DFT results

According to r²SCAN, the (101) surface plane of tetragonal BaAl2Ge2 (space group #139) (16.1 Å film) has a D(E) averaged from about 0.2 eV below to about 0.2 eV above E_F of 0.236 states/eV per atom.

According to HSE, a neutral cadmium vacancy defect (next to 4 Se) in orthorhombic Cd4Se3Te (space group #38) (32-atom cell) has a calculated largest spacing between adjacent energy levels near the Fermi level of 1.280 eV and a calculated HOMO-LUMO gap of 0.000 eV.